DFT results

1. Sn2S3Se, neutral Se vacancy in a sheet, 36-atom cell: r²SCAN VBM depth below vacuum 6.04 eV
2. ordered MoS1.5Se0.5 (#11), nanosheet, 2 monolayers: optB88-vdW VBM depth below vacuum 5.92 eV
3. Al2InAsSb2 (#156), (11-20) slab, 4.4 Å thin film: PBE VBM depth below vacuum 5.17 eV
4. Mg2SnZnO4 (I4mm), (110) surface, 4.3 Å film: PBE VBM depth below vacuum 4.54 eV